DFT results

MACE-MPA-0 (machine-learned potential) gives Rh2Al3 in P-3m1 (lattice parameters set to Pt2Al3 values) (remark: without LO-TO splitting) a highest zone-center phonon frequency of 306 cm⁻¹.